| Formula | Space group | System | Method | Remark | Result |
|---|---|---|---|---|---|
| Ge(100)-(2×1) surface made up of H–Ge–Ge–SH dimers with all SH groups on one side of the row | - | band of the antisymmetric N-C stretch of CH3 bonded to N (3 modes per cell) at the reacting site after the step S-H* + Hf(NMe2)4 → S-Hf(NMe2)3* + HNMe2, 1.3 nm² cell | rev-vdW-DF2 | the product may have lower forms | intensity-weighted band centre (harmonic) 1152 cm-1 |
| OH-terminated α-cristobalite SiO2(101) with 4.9 single Si-OH groups per nm² | - | band of the bend of OH bonded to Si (mixed with the rock of CH3 bonded to C; the higher in wavenumber of 2 such; one mode per cell) at the reacting site after the step O-HfCl3* + tBuOH → O-HfCl2(OtBu)* + HCl (earlier: HfCl4 binds at O-H and loses Cl as HCl), 1.6 nm² cell | rev-vdW-DF2 | such values missed their lab check in r2SCAN+rVV10; the product may have lower forms | ν̃_harm 1036 cm-1 |
| hydroxylated α-Al2O3(0001) surface with 15.3 bridging OH groups per nm² | - | band of the Ru-C stretch of C bonded to O and Ru (mixed with the skeletal bend at C bonded to O and Ru; skeletal bend at Ru bonded to six C and O; one mode per cell) at the reacting site after the step Ru(chd)(CO)3 → Ru(chd)(CO)2* + CO (chd = 1,3-cyclohexadiene), 1.4 nm² cell | PBEsol | such values missed their lab check in r2SCAN+rVV10; the product may have lower forms | ν̃_harm 507 cm-1 |
| ZB InP | - | O-P pair (O_P–P_In), charge +3, C3v symmetry, local vibrational mode: the 2nd highest of 5 found about its light atoms, 2-fold degenerate | RPBE at r2SCAN's lattice | - | harmonic wavenumber for a supercell of 64 lattice sites with single-k-point sampling 413 cm-1 |
| bare Mo(110) surface | - | band of the antisymmetric deformation of CH3 bonded to Al and Mo (the lower in wavenumber of 2 such; one mode per cell) at the reacting site after the step AlMe3 → AlMe2* + Me*, 1.1 nm² cell | rev-vdW-DF2 | such values missed their lab check in r2SCAN+rVV10; the product may have lower forms | ν̃_harm 1288 cm-1 |
| NH2/NH-terminated β-Si3N4(0001) (6.0 NH2 nm⁻², 6.0 NH nm⁻²) | - | loss peak (mostly the scissor of NH2 bonded to Si) in the infrared difference spectrum (after less before, reacting groups only, field normal to the surface, 20 cm-1 line width) of the step N-H* + Ru(EtCp)(dmpd) → N-Ru(EtCp)* + Hdmpd (dmpd = 2,4-dimethylpentadienyl), 1.5 nm² cell | r2SCAN+rVV10 | such values missed their lab check in r2SCAN+rVV10; the product may have lower forms | ν̃_harm 1533 cm-1 |
| wurtzite GaN | P6_3mc, #186 | B-Cd pair (B_Ga–Cd_Ga), charge -1, C1 symmetry, local vibrational mode: the 5th highest of 7, in a phonon gap | r2SCAN | its lab check passed, but had no case like this | ν_harm 469 cm-1; harmonic vibrational frequency with the defect's ¹¹B replaced by ¹⁰B 474 cm-1 |
| InGaZnO4 (amorphous, surface OH: 6.9 nm⁻²) | - | band of the rock of CH3 bonded to Al (the lower in wavenumber of 2 such; 2 modes per cell) at the reacting site after the step O-H* + AlMe3 → O-AlMe2* + CH4, 1.2 nm² cell | PBEsol | such values missed their lab check in r2SCAN+rVV10; one small patch, and a learned potential made the glass; the product may have lower forms | intensity-weighted band centre (harmonic) 581 cm-1 |
| diamond(111), with one H on each top C atom | - | band of the C-H stretch of CH bonded to three C (the higher in wavenumber of 2 such; 3 modes per cell) at the reacting site after the step C-H* + Hf(NMe2)4 → C-Hf(NMe2)3* + HNMe2, 0.9 nm² cell | r2SCAN+rVV10 | the product may have lower forms | intensity-weighted band centre (harmonic) 3011 cm-1; 0→1 transition wavenumber (Morse oscillator estimate) 2888 cm-1; harmonic wavenumber with deuterium substituted for hydrogen 2211 cm-1 |
| clean (-111) surface of ZrO2 in the monoclinic phase | - | gain peak (mostly the rock of CH3 bonded to N; the 2nd highest in wavenumber of 3 such) in the infrared difference spectrum (after less before, reacting groups only, field normal to the surface, 20 cm-1 line width) of the step SiMe3(NMe2) → SiMe3* + NMe2*, 1.3 nm² cell | r2SCAN+rVV10 | such values missed their lab check in r2SCAN+rVV10; the product may have lower forms | ν̃_harm 1121 cm-1 |
| 4H-SiC | P63mc | B on Si's site next to Sc on Si's site, 4H polytype, charge 0, C1 symmetry, local vibrational mode: the 2nd highest of 3, mostly of atoms other than the defect's B, in a phonon gap | PBEsol at r2SCAN's lattice | its lab check passed, but had no case like this | ν_harm 670 cm-1 |
| NH2/H-terminated AlN(10-10) (one NH2 on each surface Al, one H on each surface N) | - | band of the Hf-N stretch of NH bonded to Al and Hf (one mode per cell) at the reacting site after the step N-H* + N-Hf(NH2)3* → (N)2Hf(NH2)2* + NH3 (earlier: HfCl4 binds at N-H and loses Cl as HCl, then NH3 replaces the grafted group's Cl with NH2, releasing HCl (three times)), 0.9 nm² cell | PBEsol | the product may have lower forms; less sure, as it couples to atoms that were held | ν̃_harm 559 cm-1 |
| Ir(111), with a quarter layer of O in fcc hollows (2×2) | - | band of the wag of CH2 bonded to C and Ir (one mode per cell) at the reacting site after the step Pt(MeCp)Me3 → C9H15Pt* + H* (Pt(MeCp)Me3 dissociates at a C-H bond of the ring's methyl), 1.0 nm² cell | PBEsol | such values missed their lab check in r2SCAN+rVV10; the product may have lower forms | ν̃_harm 1074 cm-1 |
| OH-terminated Si(111) (one OH per surface Si atom) | - | gain peak (mostly the O-H stretch of weakly hydrogen-bonded OH bonded to Si) in the infrared difference spectrum (after less before, reacting groups only, field normal to the surface, 20 cm-1 line width) of the step O-H* + HfCl4 → O-HfCl3* + HCl, 1.2 nm² cell | r2SCAN+rVV10 | an idealized termination; the product may have lower forms | ν̃_harm 3603 cm-1 |
| o-HfO2 | Pca2_1, #29 | Mg-Si pair (Mg_Hf–Si_Hf), charge -2, C1 symmetry, local vibrational mode: the highest of 2, mainly a stretch of O-Si | r2SCAN | its lab check passed, but had no case like this; the structure may be metastable in r2SCAN | ν_harm 843 cm-1; harmonic LVM frequency ω with ³⁰Si instead of ²⁸Si as the defect Si atom 838 cm-1; harmonic wavenumber after ¹⁶O → ¹⁸O isotopic substitution of one oxygen atom 1.68 Å from the defect's silicon 812 cm-1 |
| Ru(0001) covered by a quarter monolayer of hcp-hollow O in a (2×2) structure | - | band of the C-C stretch of CH bonded to two C and Ru (mixed with the bend of CH bonded to two C and two Ru; bend of CH bonded to two C and Ru; the 2nd highest in wavenumber of 3 such; one mode per cell) at the reacting site after the step RuCp2 → C10H9Ru* + H* (RuCp2 dissociates at a C-H bond of a ring), 1.0 nm² cell | r2SCAN+rVV10 | such values missed their lab check in r2SCAN+rVV10; the product may have lower forms | ν̃_harm 1330 cm-1; harmonic wavenumber with deuterium substituted for hydrogen 1250 cm-1 |